Br1 Cd1 Hg1 P1 in Pmm2 by GW (G0W0@PBE) -> computed band gap 1.9 eV